First-principles data

compound  space group  system  functional  remark  result
K2HgSiTe4  I-42m  -  SOGGA  -  theoretical band gap 0.61 eV
CaIn2GeCl6  #146  -  HSE  -  theoretical smallest direct gap 4.390 eV
PbBe3S3Se  #25  -  r²SCAN  -  formation energy -0.83 eV per atom
GdKSe2  #166  at the lattice parameters of GdTlSe2  r²SCAN  -  shear modulus (Hill average) 24.66 GPa; Young's modulus (Hill average) 60.92 GPa; elastic constant C11 80.05 GPa; elastic constant C12 21.53 GPa; elastic constant C13 20.38 GPa; elastic constant C33 62.69 GPa
CuSbTe  #31  -  r²SCAN-L  doubtful: it includes the strain energy of another functional's geometry  formation energy 0.01 eV per atom
Ti2Cu3Ni  Cmmm  -  BEEF-vdW  -  density of states within about 0.2 eV of the Fermi level 1.214 states/eV per atom
KLaSn2O6  #123  +1.2% axial strain in the [100] direction  r²SCAN  -  mean electron effective mass 0.23 electron masses
Li4HF3  #221  +1.5% axial strain in the [111] direction  HSE  doubtful: the differences between the cells may be largely numerical noise or rounding  hole mass (harmonic mean over directions) 2.035 m_e
WCu6Al5  #65  -  GGA-PBEsol  -  bulk modulus 142 GPa
Pd3SeS5  #146  -  rMGGAC  -  density of states within about 0.2 eV of the Fermi level 0.249 states/eV per atom
Ti7Ni  #229  -  PET-OMat-S (machine-learned potential)  -  formation energy 0.02 eV per atom
Ir2AgRu4  Imm2  at 4 GPa  r²SCAN  -  longest distance from Ag to its first shell of neighbours 2.826 Å; change in volume -1.405 %
Ba2AuN  #166  -  PBEsol+D3(BJ)  -  theoretical band gap 0.55 eV
Zr3CrN4  #166  -  SevenNet-0 (machine-learned potential)  without LO-TO splitting  highest zone-center phonon frequency 578 cm⁻¹
L12 Ni3In  -  +5.4% [110]/[001] shear strain  PBEsol+SOC  -  net magnetic moment 0.18 μB per atom
Rh7Ge  #25  -  MACE-MPA-0 (machine-learned potential)  without LO-TO splitting  highest zone-center phonon frequency 219 cm⁻¹